Simulation summary

DFT (r2SCAN) predicts that ordered Sn0.875Ge0.125O2 (Immm, no. 71) has an average linear thermal expansion coefficient at 300 K of 3.9 ppm/°C, an average linear thermal expansion coefficient between 300 and 1000 K of 5.3 ppm/°C, a direction-averaged linear thermal expansivity at 300 K from a full quasi-harmonic calculation of 4.0 ppm/°C, a Grüneisen parameter γ at 300 K of 0.91, a thermal pressure coefficient γV at 300 K of 2.4 MPa/K and a relative volume increase due to zero-point motion of 0.63 % of volume.
DFT (r2SCAN) predicts that Sn2Co21B6 (Fm-3m, no. 225) (at 300 K) has a cutoff frequency for 50% of the phonon heat transport of 69 1/cm and a cutoff frequency for 90% of the phonon heat transport of 166 1/cm.
r2SCAN with spin–orbit coupling predicts that electrons in rock-salt SnS (Fm-3m) (remark: The undoped crystal's own electrons and holes change the coefficient by 10 μV/K or more up to 10¹⁹ per cm³ at 300 K, up to 10²⁰ at 600 K and up to 10²⁰ at 900 K, and the second set's often at heavier doping and lower temperature too. Those values hang on the gap, and on giving electrons and holes the same relaxation time. r2SCAN usually makes a gap too narrow. HSE06 gives these bands a gap of 0.15 eV) has a S (900 K, doping 1e+18 cm⁻³) of -20 uV/K, a S (900 K, doping 1e+19 cm⁻³) of -39 uV/K, a S (900 K, doping 1e+20 cm⁻³) of -139 uV/K and a S (900 K, doping 1e+21 cm⁻³) of -81 uV/K.
HSE06 with spin–orbit coupling gives hole transport in AgSr3SbO6 (R-3c, no. 167) a S (300 K, doping 1e+18 cm⁻³) of 745 uV/K, a S (300 K, doping 1e+19 cm⁻³) of 547 uV/K, a S (300 K, doping 1e+20 cm⁻³) of 349 uV/K and a S (300 K, doping 1e+21 cm⁻³) of 157 uV/K.
HSE06 with spin–orbit coupling gives electron carriers in ThSe2 (Pnma, no. 62) a maximum PF/τ at 300 K of 3.6 ×10¹⁰ W/(m K² s), a maximum PF/τ at 600 K of 9.1 ×10¹⁰ W/(m K² s) and a maximum PF/τ at 900 K of 16 ×10¹⁰ W/(m K² s).
HSE06 with spin–orbit coupling predicts that electron carriers in Se2S (P21, no. 4) has a S (900 K, doping 1e+18 cm⁻³) of -754 uV/K, a S (900 K, doping 1e+19 cm⁻³) of -556 uV/K, a S (900 K, doping 1e+20 cm⁻³) of -360 uV/K and a S (900 K, doping 1e+21 cm⁻³) of -175 uV/K.
HSE06 with spin–orbit coupling predicts that electron carriers in Sn2SrBa3O6 (P-3m1, no. 164) has a S (600 K, doping 1e+18 cm⁻³) of -603 uV/K, a S (600 K, doping 1e+19 cm⁻³) of -406 uV/K, a S (600 K, doping 1e+20 cm⁻³) of -220 uV/K and a S (600 K, doping 1e+21 cm⁻³) of -104 uV/K.
HSE06 with spin–orbit coupling gives Ga4CdAs4S (R3m, no. 160) a thermoelectric power of the undoped crystal parallel to the a axis at 600 K of -626 uV/K, a thermoelectric power of the undoped crystal parallel to the a axis at 900 K of -456 uV/K, a thermoelectric power of the undoped crystal parallel to the c axis at 600 K of -1043 uV/K and a thermoelectric power of the undoped crystal parallel to the c axis at 900 K of -708 uV/K.
r2SCAN+U gives WCrCoO6 (P42nm, no. 102) (at 300 K) a phonon thermal conductivity in the a direction inside one 100 nm grain of 12 W/mK, a b-axis lattice thermal conductivity of a single 100 nm grain of 12 W/mK and a c-axis lattice thermal conductivity of a single 100 nm grain of 11 W/mK.
DFT (r2SCAN) predicts that ordered Ga0.5Al0.5P (P-4m2, no. 115) (at 300 K) has a cutoff frequency for 50% of the phonon heat transport of 62 1/cm and a cutoff frequency for 90% of the phonon heat transport of 165 1/cm.
DFT (r2SCAN) gives A15 Mo3Sn (Pm-3n) a vibrational Helmholtz energy A_vib at 50 K of 33 meV per atom, a vibrational Helmholtz energy A_vib at 100 K of 31 meV per atom, a vibrational Helmholtz energy A_vib at 200 K of 15 meV per atom, a vibrational Helmholtz energy A_vib at 298 K of -11 meV per atom, a vibrational Helmholtz energy A_vib at 600 K of -135 meV per atom and a vibrational Helmholtz energy A_vib at 1000 K of -359 meV per atom.
DFT (r2SCAN) gives GaInZnSe2S2 (C2, no. 5) an ε(0) of 9.4.
DFT (r2SCAN) predicts that TaCaO2N (Pmc21, no. 26) has a specific heat capacity at constant volume cV (T = 298 K) of 0.365 J/g·K.
r2SCAN with spin–orbit coupling gives electron carriers in Sm2O2Se (P-3m1, no. 164) a maximum PF/τ at 300 K of 6.5 ×10¹⁰ W/(m K² s), a maximum PF/τ at 600 K of 18 ×10¹⁰ W/(m K² s) and a maximum PF/τ at 900 K of 31 ×10¹⁰ W/(m K² s).
r2SCAN with spin–orbit coupling gives B1 LuN (remark: The undoped crystal's own electrons and holes change the coefficient by 10 μV/K or more up to 10¹⁹ per cm³ at 300 K, up to 10²⁰ at 600 K and up to 10²⁰ at 900 K, and the second set's often at heavier doping and lower temperature too. Those values, of which some even have their sign reversed, hang on the gap, and on giving electrons and holes the same relaxation time. r2SCAN usually makes a gap too narrow) an intrinsic charge-carrier density (ni, 300 K) of 6.5e+17 cm^-3, an intrinsic charge-carrier density (ni, 600 K) of 9e+18 cm^-3 and an intrinsic charge-carrier density (ni, 900 K) of 2.8e+19 cm^-3.
r2SCAN+U+rVV10 predicts that Cr2In3Cl9 (P63/mmc, no. 194) has a net magnetic moment μ of 0.00 μB/atom.
DFT (r2SCAN) predicts that In3LaS6 (P21/m, no. 11) has a formation enthalpy of -1.18 eV per atom.
DFT (r2SCAN) gives Ba3SrMg2Te2O12 (R3m) a powder d_eff of 0.18 pm/V, a largest second-harmonic generation d coefficient for all-parallel polarisations of 0.26 pm/V and a Miller coefficient of 0.009 pm/V.
r2SCAN+rVV10 gives Ba4O3 (P-43m, no. 215) (at 300 K) a frequency below which phonons contribute 50% of κL in 100 nm grains of 48 1/cm and a frequency below which phonons contribute 90% of κL in 100 nm grains of 90 1/cm.
DFT (r2SCAN) predicts that GaF2 (C2/c, no. 15) has an ε(0) of 23.7.
HSE06 with spin–orbit coupling predicts that electrons in Tl2PtCl6 (Fm-3m) has a maximum PF/τ at 300 K of 9.4 ×10¹⁰ W/(m K² s), a maximum PF/τ at 600 K of 24 ×10¹⁰ W/(m K² s) and a maximum PF/τ at 900 K of 35 ×10¹⁰ W/(m K² s).
r2SCAN with spin–orbit coupling predicts that electron carriers in La2Ba2O5 (Pnma, no. 62) has a S (600 K, doping 1e+18 cm⁻³) of -514 uV/K, a S (600 K, doping 1e+19 cm⁻³) of -318 uV/K, a S (600 K, doping 1e+20 cm⁻³) of -138 uV/K and a S (600 K, doping 1e+21 cm⁻³) of -31 uV/K.
r2SCAN+U gives La2NiPtO6 (P21/c) a max. phonon frequency of 650 1/cm, a phonon band center of 310 1/cm, a first-moment Debye temperature of 594 K, a width of the largest phonon bandgap of 46 1/cm, a zero-point energy of 57.6 meV per atom and a specific heat capacity at constant volume cV (T = 298 K) of 0.322 J/g·K.
r2SCAN+U and HSE06 predicts that CrGaCoO4 (P4122, no. 91) has a strongest infrared line wavenumber of 447 1/cm, an integrated IR intensity (strongest peak) of 1357 km/mol, an IR intensity summed over all modes of 4609 km/mol and a frequency of the highest polar LO mode of 699 1/cm.
r2SCAN with spin–orbit coupling predicts that electron carriers in CdHg2MgTe4 (I-42m, no. 121) (remark: The undoped crystal's own electrons and holes change the coefficient by 10 μV/K or more up to 10¹⁸ per cm³ at 900 K, and the second set's often at heavier doping and lower temperature too. Those values hang on the gap, and on giving electrons and holes the same relaxation time. r2SCAN usually makes a gap too narrow. HSE06 gives these bands a gap of 0.85 eV) has a S (300 K, doping 1e+18 cm⁻³) of -161 uV/K and a S (300 K, doping 1e+19 cm⁻³) of -53 uV/K.
r2SCAN and HSE06 gives Y3GdO6 (C2, no. 5) an ε(0) of 12.9.
r2SCAN+rVV10 gives Sc2Se3 (R-3m) (at 300 K) a median speed of heat-carrying phonons along the lowest-κ direction of 1.6 km/s and a median relaxation time of heat-carrying phonons along the lowest-κ direction of 58 ps.
r2SCAN+U gives IrCrF6 (R-3, no. 148) (at 600 K) a phonon thermal conductivity in the a direction inside one 100 nm grain of 5.4 W/mK, a b-axis lattice thermal conductivity of a single 100 nm grain of 5.4 W/mK and a c-axis lattice thermal conductivity of a single 100 nm grain of 7.3 W/mK.
DFT (r2SCAN) predicts that PdSrTeO6 (P312, no. 149) has a peak electromechanical coupling k² of the shear thickness mode of 1.7 %, a maximum e31,f of a clamped film of 0.45 C/m2 and a maximum thin-film energy harvesting figure of merit of 2.1 GPa.
DFT (r2SCAN) gives KAsO3 (P-1, no. 2) a frequency of the highest polar LO mode of 992 1/cm.
HSE06 with spin–orbit coupling gives Bi2S3 (C2/m, no. 12) an intrinsic charge-carrier density (ni, 300 K) of 7.7e+13 cm^-3, an intrinsic charge-carrier density (ni, 600 K) of 9.3e+16 cm^-3 and an intrinsic charge-carrier density (ni, 900 K) of 1.4e+18 cm^-3.
DFT (r2SCAN) predicts that HoP5 (P21/m, no. 11) (at 300 K) has a median heat-carrier MFP of 84 nm, a median phonon group velocity (heat-carrying modes) of 2.9 km/s and a median phonon scattering time for heat-carrying modes of 25 ps.